{"formula": "monoclinic Mg₂MnO₃", "sg": "C2/m", "case": "point defect Ca_Mg, on 1 of 8 sublattice sites", "xc": "GAM", "net μ_spin per cell [μB]": 0.000, "largest single-site spin moment (m_max) [μB]": 4.511}
{"formula": "monoclinic PtPdNi₂Si₄", "sg": "Pm", "xc": "MACE-MPA-0 (machine-learned potential)", "V/N [Å3/atom]": 14}